Computed values

r2SCAN+rVV10 run on orthorhombic BaO3Zr (Imma) finished: theoretical density = 6.23 g/cm³, energy relative to the most stable decomposition products = -54 meV per atom, cohesive energy E_c = 7.02 eV/atom; vs measured: BaO3Zr (cubic, Pm-3m): density = 6.26 g/cm³ (theoretical (X-ray) density)
DFT-r2SCAN run on triclinic O13S4Sr (P1) finished: theoretical density = 2.42 g/cm³, energy relative to the most stable decomposition products = 28 meV per atom, cohesive energy E_c = 4.38 eV/atom
r2SCAN+rVV10 run on trigonal BrGaLa (P-3m1) finished: theoretical density = 5.47 g/cm³, energy relative to the most stable decomposition products = -8 meV per atom, cohesive energy E_c = 4.42 eV/atom, DOS at E_F = 0.13 per eV per atom
DFT-r2SCAN run on AgTaO3 (Cc) finished: theoretical density = 7.71 g/cm³, energy relative to the most stable decomposition products = 52 meV per atom, cohesive energy E_c = 6.05 eV/atom; vs measured: AgTaO3 (perovskite type): density = 9.244 g/cm³ (X-ray cell volume)
DFT-r2SCAN run on monoclinic AuCsH2O2 (C2) finished: theoretical density = 5.70 g/cm³, cohesive energy E_c = 3.42 eV/atom
DFT-r2SCAN run on NaIOF4 (I4) finished: theoretical density = 2.65 g/cm³, energy relative to the most stable decomposition products = 5 meV per atom, cohesive energy E_c = 3.03 eV/atom
DFT-r2SCAN run on cubic perovskite BaNbO3 (Pm-3m) finished: theoretical density = 6.70 g/cm³, energy relative to the most stable decomposition products = -21 meV per atom, cohesive energy E_c = 6.51 eV/atom
r2SCAN+rVV10 run on triclinic As2KNaTe4 (P1) finished: theoretical density = 4.28 g/cm³, energy relative to the most stable decomposition products = 74 meV per atom, cohesive energy E_c = 2.70 eV/atom
DFT-r2SCAN run on tetragonal Al2Mg2Sr (I4/mmm) finished: theoretical density = 2.45 g/cm³, energy relative to the most stable decomposition products = 30 meV per atom, cohesive energy E_c = 2.63 eV/atom, DOS at E_F = 0.51 per eV per atom
DFT-PBE run on Hf2Ta5Pd (P4/mmm) finished: theoretical density = 15.19 g/cm³, energy relative to the most stable decomposition products = 18 meV per atom, cohesive energy E_c = 7.32 eV/atom, DOS at E_F = 1.07 per eV per atom
r2SCAN+rVV10 run on triclinic Al3Na7O8 (P-1) finished: theoretical density = 2.71 g/cm³, energy relative to the most stable decomposition products = -10 meV per atom, cohesive energy E_c = 4.73 eV/atom
DFT-r2SCAN run on tetragonal Ga2HLaRu2 (P4/mmm) finished: theoretical density = 8.47 g/cm³, energy relative to the most stable decomposition products = 29 meV per atom, DOS at E_F = 0.57 per eV per atom